Simulation summary

Pb4H8N2S2 (space group C2/c)
functional: r2SCAN+rVV10
avg. NN distance at the Pb site (2 neighbors): 2.147 angstrom